Simulation summary

Within rev-vdW-DF2, a neutral C interstitial in Ta3As (P1) (32-atom cell, As-rich) (remark: doubtful: it includes the strain energy of another functional's geometry) is found to have a defect formation enthalpy ΔHf of 0.55 eV.